Calculated properties

formula & symmetry & case & method & remark & magnetic moment [μB/atom] \\
\hline
Mn₃Fe₃Co (11-20) surface & #160 & 6.1 Å thick film & r2SCAN & not the ground state & 3.2 \\
RbTl₂Tb₃S₆ & #12 & - & HSE06 & - & 1.5 \\
MoCo₂ (001) surface & #63 & 4.1 Å thick film & WC & - & 0.2 \\
FeNi₂ (110) surface & #139 & 5.2 Å thick film & WC & - & 1.4 \\
Cs₂CrF₆ & - & thin (110)-oriented layer, approximately 13 Å thick, with H on the outermost F sites & r2SCAN & - & 0.2 \\
W₂Fe₃Si (10-10) surface & #194 & 4.1 Å thick film & HSE06 & - & 1.3 \\
CdCo₂F₆ (10-10) surface & #162 & 9.0 Å thick film & r2SCAN+rVV10 & - & 0.7 \\
Rb₂TiF₅ (010) surface & #71 & 9.5 Å thick film & HSEsol & - & 0.1 \\
La₃Fe₂B₂N₃ (100) surface & #139 & 5.5 Å thick film & r2SCAN & - & 0.4 \\
Mn₃Sn & #194 & - & OFR2 & - & 1.3 \\
Ni₅Ge (010) surface & #65 & 5.2 Å thick film & LDA & - & 0.3 \\
Mn2GeO4 & - & (010) film, about 14 Å thick, with Mg for the outermost Mn & HSE06 & - & 1.0 \\
GdPtSi & I41md & (110) surface, 5.8 Å film & HISS & - & 2.5 \\
Ag₂FeSnS₄ & #31 & - & TM & not the ground state & 0.5 \\
WPt₂Ni & - & thin (100)-oriented layer, ~10 Å thick ({110} of the parent tetragonal lattice), outermost Ni replaced by Mn & r2SCAN & - & 0.4 \\
La3CoGa3Ge2 & P-62m & (10-10) surface, 18.6 Å film & r2SCAN & - & 0.1 \\
Mn2Pd3Ag5Au & Cm & - & r2SCAN & - & 0.8 \\
NiGaSi₂O₆ & #146 & - & HSE12 & - & 0.1 \\
Y₆CoBr₁₀ (010) surface & #2 & 8.0 Å thick film & optB88-vdW & - & 0.0 \\
Mg₂Co₃Ga & - & thin (10-10)-oriented layer, thickness ≈ 8 Å, indices referred to the ordered cell, Fe substituted for the outermost Co & r2SCAN & - & 0.9 \\
Co₂Pd₃Ni₄ (110) surface & #12 & 10.2 Å thick film & LDA & - & 0.8 \\
Heusler ErPd₂In (110) surface & - & 9.4 Å thick film & PBEsol & - & 0.6 \\
MnCoGe (10-10) surface & #194 & 3.5 Å thick film & r2SCAN & - & 1.8 \\
MgVO₃ (010) surface & #63 & 15.2 Å thick film & r2SCAN & - & 0.2 \\
PuNiC₂ (010) surface & #38 & 6.8 Å thick film & rVV10 & - & 1.3 \\
BaMn2Bi2 & I4/mmm & (101) surface, 4.3 Å film & r2SCAN & not the ground state & 2.0 \\
CoAgAl₂ (10-10) surface & #164 & 9.8 Å thick film & PBEsol+SOC & - & 0.1 \\
Ag₃Al₇ & - & thin (110)-oriented layer, roughly 12 Å in thickness, a {551} face of the cubic parent, outermost aluminum substituted with cobalt & HSE06 & - & 0.2 \\
NiCu (001) surface & #12 & 3.8 Å thick film & r2SCAN & - & 0.3 \\
Hf6MnP2 & P-62m & - & HSE06 & - & 0.3 \\
LiCrSe₂ & - & thin (11-20)-oriented layer, roughly 7 Å in thickness, a {110} face of the cubic parent, outermost lithium substituted with sodium & EV93 & - & 0.8 \\
SrCaNi₄F₁₂ & #12 & - & LDA+U & - & 0.4 \\